Q: What does r2SCAN+rVV10 give for the etch step (*O)SiF3 + HF(g) + MeOH(g) → *OH + CH3OH(g) + SiF4(g) (HF breaking the last Si-O back bond, with MeOH as the proton's relay; once the site has reacted with 1 HF) on α-quartz SiO2(0001) with 9.7 geminal silanols per nm² (1.44 nm² cell)?
A: The zero-point correction to the activation barrier (from the adsorbed state) is -0.02 eV, the zero-point correction to the transition-state energy (relative to the separated reactants) is 0.13 eV, the zero-point correction to the co-adsorption energy of both molecules before reaction is 0.15 eV and the zero-point correction to the reaction energy (from the separated reactants to the separated products) is 0.07 eV.